Calculated properties

We ran a collision-limit estimate on ωB97M-V//PBE0-D3(BJ) on the gas-phase reaction Zn(triaz)2 → Zn(triaz) + triaz (triaz: 1,3-diisopropyltriazenido) (remark: not checked against measurements) and found that its log10 of an upper bound on the high-pressure rate constant in s⁻¹ (200 °C) is -18.8, its log10 of an upper bound on the high-pressure rate constant in s⁻¹ (300 °C) is -11.7 and its log10 of an upper bound on the high-pressure rate constant in s⁻¹ (400 °C) is -6.7. When cyclo[C(CHCH3)CHCHCHCHCH] adsorbed on Ru(0001) precovered with 2.0 CN per nm² (1.02 nm² cell) is calculated with RPBE//rev-vdW-DF2 (remark: the same calculation in rev-vdW-DF2 missed its lab check on clean surfaces), the formation energy (against CH4(g) and H2(g)) is 8.11 eV and the change in adsorption energy from the clean surface (positive if weaker) is -0.02 eV. We ran RPBE on P replacing Si at the coincidence-lattice interface between Ti(0001) and Si-terminated CoSi2(111) (1 solute per 0.86 nm², 7:12 surface unit cell match, twist angle 10.9°, Ti strain -2.2% and -2.2%) (remark: not checked against measurements; an idealized interface, with no sites tried inside the Ti; the partner has distorted; the interface was relaxed in a higher electronic state) and found that its segregation energy from a substitutional site in bulk CoSi2 (negative if bound) (most stable site) is -0.63 eV. We ran r2SCAN-D4//ωB97X-D3(BJ) on the gas-phase ion-pair formation e⁻ + SnMe3(dmae) → SnMe2(dmae)⁺ + CH3⁻ + e⁻ (dmae: 2-dimethylaminoethoxo) (remark: not checked against measurements) and found that its thermochemical threshold energy at 0 K is 7.67 eV. We ran binary-encounter-Bethe (BEB) theory on Hartree-Fock orbitals with an ωB97M-V threshold on gaseous Zn(SH) (name: (sulfanyl)zinc) (remark: not checked against measurements) and found that its peak total electron-impact ionization cross section is 7.45 Å² and its electron energy at the peak of the ionization cross section is 61 eV. When the reaction O-H* + GaMe3 → O-GaMe2* + CH4 (first ligand exchange) on hydroxylated monoclinic HfO2(001), with 7.6 bridging OH per nm² (1.06 nm² supercell) is calculated with rev-vdW-DF2//r2SCAN+rVV10 (remark: not checked against measurements), the adsorption energy before reaction (negative if bound) is -0.93 eV, the reaction energy (from the separated reactants to the separated products) is -1.13 eV, the reaction energy (from the separated reactants to the separated products, at the best site found) is -1.92 eV, the reaction energy (from the separated reactants to the adsorbed products, before desorption) is -1.29 eV and the desorption energy of the gaseous product is 0.16 eV. We ran RPBE + transition-state theory with a kT/h prefactor on a Si dangling bond backed by two C and one N near the nitrided SiO2/4H-SiC(11-20) interface (0.6 Å into the 4H-SiC from interface 1, total charge 0, reaction: Si• + HCl → Si-Cl + H) (remark: one path at one site in one model; the products have a lower arrangement; not checked against measurements) and found that its log10 of the zero-point-corrected reverse rate per second (at 125 °C) is 6.2 and its log10 of the zero-point-corrected reverse rate per second (at 400 °C) is 9.2. When Si on S's site in 3R-MoS2 (space group R3m) (on the 3a site with 3 Mo neighbours at a mean 2.40 Å) is calculated with r2SCAN+rVV10 with HSE06 band edges (remark: a lower state may be missing; a further charge may be stable), the highest stable charge is 0.00 e and the lowest stable charge is -2 e. When Na on Al's site in wurtzite AlN (space group P63mc) is calculated with DD-RSH-CAM, the transition level above valence band (-1/-2) is 2.53 eV and the transition level below conduction band (-1/-2) is 3.87 eV. When a 4-layer stack of GaSe in AbbA BccB CaaC AbbA stacking (sites labeled bottom to top, uppercase for anions and lowercase for cations) is calculated with rev-vdW-DF2 with spin-orbit coupling (remark: not checked against measurements), the valence band maximum relative to the vacuum above (at 0.11 of the way from Γ to K) is -5.435 eV, the share of the valence band maximum on layer 1 from the bottom is 13 %, the share of the valence band maximum on layer 2 from the bottom is 33 %, the share of the valence band maximum on layer 3 from the bottom is 37 %, the share of the valence band maximum on layer 4 from the bottom is 17 % and the conduction band minimum relative to the vacuum above (at Γ) is -4.434 eV. When the reaction HCl(g) → Cl(surface) + 1/2 H2(g) on Ni(111) + 19.2 Cl/nm² (adsorbed on the bare surface) (0.62 nm² surface cell) is calculated with RPBE//r2SCAN+rVV10 (remark: r2SCAN+rVV10 missed its lab check; a lower structure may exist; a rebuilt layer, which a real surface needn't reach; its electronic state is in doubt), the mean reaction energy (from zero up to this coverage) is 0.09 eV. We ran DFT (LDA) on polar orthorhombic HfO2 with Ti substituting for 12.5% of the cations ((111) film, 0% biaxial strain, Hf28Ti4O64 SQS cell, single domain, axis 1 = long axis, axis 3 ∥ P (fluorite reference)) (remark: not checked against measurements) and found that its piezoelectric constant d33,f of a clamped film (along its normal) is -1.49 pm/V.